C40 TiSi2 / HISS (remark: without LO-TO splitting) / highest zone-center phonon frequency: 411 cm-1
Sc2PN in P4/mmm, No. 123, pressurized to 4.5 GPa / hybrid DFT (HSE06) / density of states within about 0.2 eV of the Fermi level: 0.040 states/eV per atom